Simulation summary

Q: What does r²SCAN give for the (10-10) surface of TaNbN2 (P-6m2)?
A: The surface energy is 2.98 J/m2.

Q: What does r²SCAN+rVV10 give for a W(110) [Im-3m]/hexagonal TiB2(10-11) junction, fit 2?
A: The work of separation is 4.84 J/m², the shortest distance across is 2.12 Å and the contact potential is 0.435 eV.

Task: estimate the HSE06 with spin–orbit coupling result for the In0.5625Ga0.4375As/In0.125Al0.875As0.6875Sb0.3125 heterojunction on a (001) InP substrate.
Answer: electron barrier from the first layer into the second 0.885 eV, hole barrier from the first layer into the second 0.0980 eV, calculated first layer's gap 0.601 eV and calculated second layer's gap 1.58 eV

Task: estimate the r²SCAN+rVV10 result for a tetragonal CoGa3(001)/cubic SrS(100) junction (remark: this method failed a lab check: work of separation).
Answer: work of separation 0.992 J/m²

Q: What does a dielectric-dependent hybrid with spin–orbit coupling give for the β-Al0.25Ga1.75O3/β-AlIn0.5Ga0.5O3 heterojunction on a (−201) β-Ga2O3 substrate?
A: The electron barrier from the first layer into the second is 0.132 eV, the calculated first layer's gap is 5.25 eV and the calculated second layer's gap is 5.13 eV.

Q: What does r²SCAN+rVV10 give for a cubic SrF2(111)/cubic InP(111)A junction, fit 3?
A: The work of separation is 0.756 J/m², the shortest distance across is 2.30 Å and the interface dipole is -0.817 eV.

Q: What does HSE06 with spin–orbit coupling give for the In0.125Ga0.875As/Al0.375Ga0.625As0.6875P0.3125 heterojunction on a (001) In0.125Ga0.875As substrate?
A: The electron barrier from the first layer into the second is 0.456 eV, the hole barrier from the first layer into the second is 0.266 eV, the calculated first layer's gap is 1.05 eV and the calculated second layer's gap is 1.77 eV.

Task: estimate the r²SCAN+rVV10 result for a cubic SrS(100)/tetragonal ZnSnAs2(110) junction, fit 2.
Answer: work of separation 0.362 J/m², shortest distance across 2.57 Å and interface dipole -1.03 eV

Task: estimate the r²SCAN result for hexagonal RbC9 (#191).
Answer: shear modulus 67 GPa and Young's modulus 161 GPa

Task: estimate the r²SCAN+rVV10 with HSE06 band edges result for the cubic NaCl(100)/orthorhombic CsPbBr3(010) interface.
Answer: valence offset (film less substrate) -2.13 eV and conduction offset (film less substrate) 2.89 eV

Task: estimate the r²SCAN+rVV10 result for C2/m Nb2Se(100) on Fm-3m BaS(100).
Answer: shortest distance across 2.58 Å and interface dipole 1.86 eV

Q: What does HSE06 with spin–orbit coupling give for the AlN/In0.125Al0.875N heterojunction on a (10−10) In0.125Al0.875N substrate (remark: this method failed a lab check: barrier for holes)?
A: The hole barrier from the first layer into the second is -0.327 eV.